First-principles data

With r2SCAN+rVV10, we obtain for a-Ge24Se54Te22 (remark: a learned potential made the glass) an average Ge Born effective charge Z* of 2.37 e, an average Se Born effective charge Z* of -1.18 e and an average Te Born effective charge Z* of 0.31 e.
With r2SCAN+rVV10, we obtain for a-Si0.68La0.26B0.06OxNy (N/(N+O) = 0.45) (remark: a learned potential made the glass) an average B Born effective charge Z* of 1.90 e, an average La Born effective charge Z* of 4.01 e, an average N Born effective charge Z* of -2.40 e, an average O Born effective charge Z* of -2.08 e and an average Si Born effective charge Z* of 3.16 e.
Calculations on a-Ge18Se50Te32 with r2SCAN+rVV10 (remark: a learned potential made the glass) yield an average Ge Born effective charge Z* of 2.48 e, an average Se Born effective charge Z* of -1.16 e and an average Te Born effective charge Z* of 0.42 e.
Calculations on a-Ge14S47Se23Te16 with r2SCAN+rVV10 (remark: a learned potential made the glass) yield an average Ge Born effective charge Z* of 2.58 e, an average S Born effective charge Z* of -0.93 e, an average Se Born effective charge Z* of -0.45 e and an average Te Born effective charge Z* of 1.10 e.
With r2SCAN+rVV10, we obtain for a-Ti0.57Hf0.26Ta0.17O2.085 (remark: a learned potential made the glass) an average Hf Born effective charge Z* of 5.42 e, an average O Born effective charge Z* of -2.59 e, an average Ta Born effective charge Z* of 6.31 e and an average Ti Born effective charge Z* of 5.15 e.
Calculations on a-La0.62Hf0.38OxNy (N/(N+O) = 0.1) with r2SCAN+rVV10 (remark: a learned potential made the glass) yield an average Hf Born effective charge Z* of 4.61 e, an average La Born effective charge Z* of 4.15 e, an average N Born effective charge Z* of -3.10 e and an average O Born effective charge Z* of -2.64 e.
Calculations on a-Zr0.58Pb0.37Ba0.05O1.58 with r2SCAN+rVV10 (remark: a learned potential made the glass) yield an average Ba Born effective charge Z* of 2.93 e, an average O Born effective charge Z* of -2.60 e, an average Pb Born effective charge Z* of 2.92 e and an average Zr Born effective charge Z* of 4.95 e.
With r2SCAN+rVV10, we obtain for a-Zr0.36Hf0.26La0.26Mg0.12O1.75 (remark: a learned potential made the glass) an average Hf Born effective charge Z* of 4.84 e, an average La Born effective charge Z* of 4.24 e, an average Mg Born effective charge Z* of 2.13 e, an average O Born effective charge Z* of -2.51 e and an average Zr Born effective charge Z* of 4.94 e.
Calculations on a-Ti0.61Al0.39O1.805 with r2SCAN+rVV10 (remark: a learned potential made the glass) yield an average Al Born effective charge Z* of 3.26 e, an average O Born effective charge Z* of -2.36 e and an average Ti Born effective charge Z* of 4.89 e.
Calculations on a-In0.7Zn0.2Sn0.1O1.45 with r2SCAN+rVV10 (remark: a learned potential made the glass) yield an average In Born effective charge Z* of 3.24 e, an average O Born effective charge Z* of -2.13 e, an average Sn Born effective charge Z* of 3.95 e and an average Zn Born effective charge Z* of 2.14 e.
Calculations on amorphous W40Pb36Te24 oxide with r2SCAN+rVV10 (remark: a learned potential made the glass) yield an average O Born effective charge Z* of -2.13 e, an average Pb Born effective charge Z* of 3.45 e, an average Te Born effective charge Z* of 4.13 e and an average W Born effective charge Z* of 5.27 e.
With r2SCAN+rVV10, we obtain for a-Zr0.5Ti0.3La0.2O1.9 (remark: a learned potential made the glass) an average La Born effective charge Z* of 4.40 e, an average O Born effective charge Z* of -2.59 e, an average Ti Born effective charge Z* of 4.75 e and an average Zr Born effective charge Z* of 5.22 e.
With r2SCAN+rVV10, we obtain for a-Si0.68Al0.21B0.11O1.84 (remark: a learned potential made the glass) an average Al Born effective charge Z* of 2.68 e, an average B Born effective charge Z* of 2.23 e, an average O Born effective charge Z* of -1.61 e and an average Si Born effective charge Z* of 3.18 e.
Calculations on a-Zr0.45Hf0.34Y0.21OxNy (N/(N+O) = 0.08) with r2SCAN+rVV10 (remark: a learned potential made the glass) yield an average Hf Born effective charge Z* of 4.90 e, an average N Born effective charge Z* of -3.14 e, an average O Born effective charge Z* of -2.57 e, an average Y Born effective charge Z* of 3.98 e and an average Zr Born effective charge Z* of 5.01 e.
With r2SCAN+rVV10, we obtain for a-Hf0.54Si0.24Sr0.11Zr0.11O1.89 (remark: a learned potential made the glass) an average Hf Born effective charge Z* of 4.75 e, an average O Born effective charge Z* of -2.24 e, an average Si Born effective charge Z* of 3.46 e, an average Sr Born effective charge Z* of 2.63 e and an average Zr Born effective charge Z* of 4.89 e.
Calculations on amorphous N50Si50 at 3.029 g/cm³ with r2SCAN+rVV10 (remark: a learned potential made the glass) yield an average N Born effective charge Z* of -2.78 e and an average Si Born effective charge Z* of 2.78 e.
With r2SCAN+rVV10, we obtain for a-Si0.39Bi0.33Pb0.28O1.555 (remark: a learned potential made the glass) an average Bi Born effective charge Z* of 3.82 e, an average O Born effective charge Z* of -2.18 e, an average Pb Born effective charge Z* of 2.92 e and an average Si Born effective charge Z* of 3.36 e.
With r2SCAN+rVV10, we obtain for a-Ti0.66La0.34O1.83 (remark: a learned potential made the glass) an average La Born effective charge Z* of 4.41 e, an average O Born effective charge Z* of -2.56 e and an average Ti Born effective charge Z* of 4.81 e.
With r2SCAN+rVV10, we obtain for amorphous Zr37La31Al25Nb7 oxide (remark: a learned potential made the glass) an average Al Born effective charge Z* of 2.87 e, an average La Born effective charge Z* of 4.18 e, an average Nb Born effective charge Z* of 5.76 e, an average O Born effective charge Z* of -2.42 e and an average Zr Born effective charge Z* of 4.97 e.
With r2SCAN+rVV10, we obtain for a-Zr0.28Hf0.27La0.23Ti0.22O1.885 (remark: a learned potential made the glass) an average Hf Born effective charge Z* of 4.98 e, an average La Born effective charge Z* of 4.36 e, an average O Born effective charge Z* of -2.56 e, an average Ti Born effective charge Z* of 4.67 e and an average Zr Born effective charge Z* of 5.13 e.
Calculations on amorphous Hf90Lu10 oxynitride with 50% N with r2SCAN+rVV10 (remark: a learned potential made the glass) yield an average Hf Born effective charge Z* of 4.89 e, an average Lu Born effective charge Z* of 3.81 e, an average N Born effective charge Z* of -3.36 e and an average O Born effective charge Z* of -2.76 e.
Calculations on a-Se with r2SCAN+rVV10 (remark: a learned potential made the glass) yield an average Se Born effective charge Z* of 0.00 e.
With r2SCAN+rVV10, we obtain for a-Al0.55Si0.45OxNy (N/(N+O) = 0.42) (remark: a learned potential made the glass) an average Al Born effective charge Z* of 2.77 e, an average N Born effective charge Z* of -2.25 e, an average O Born effective charge Z* of -1.93 e and an average Si Born effective charge Z* of 3.17 e.
With r2SCAN+rVV10, we obtain for a-Ge39Se40Te21 (remark: a learned potential made the glass) an average Ge Born effective charge Z* of 2.24 e, an average Se Born effective charge Z* of -1.68 e and an average Te Born effective charge Z* of -0.95 e.